{"formula": "CaSnCl4", "sg": "C2/m", "xc": "rVV10", "mean atomic volume [A^3/atom]": 28.7}
{"formula": "TiFePt₂ intermetallic", "sg": "Fmmm, #69", "xc": "BEEF-vdW", "mean atomic volume [A^3/atom]": 14.8}
{"formula": "CaCsSCl", "sg": "R3m, #160", "xc": "r2SCAN+rVV10", "remark": "doubtful", "effective mass of electrons [m_e]": 0.61}
{"formula": "Ni₂B (nickel boride)", "sg": "I4/mcm, #140", "case": "ε_biax = +1% in the (001) plane", "xc": "optB88-vdW", "near-Fermi-level density of states (DOS, window half-width ≈ 0.2 eV) [states/eV per atom]": 0.637}
{"formula": "Cs₄GaBr₅ (cesium gallium bromide)", "sg": "I4, #79", "xc": "TASK", "effective mass of electrons [m_e]": 1.07}
{"formula": "CaBeZnTe3", "sg": "P3m1", "xc": "r2SCAN", "mean atomic volume [A^3/atom]": 30.7}
{"formula": "Pb₄SiGe₃", "sg": "R3m, #160", "xc": "r2SCAN", "formation energy per atom [eV/atom]": 0.31}
{"formula": "Zn₃AsBr₂Cl", "sg": "Pm, #6", "xc": "HSE06", "calculated bandgap [eV]": 2.20}